Calculated properties

r2SCAN+rVV10 gives Ba2MnAlTe5 (Cmc21) a DOS at EF of 0.22 per eV per atom.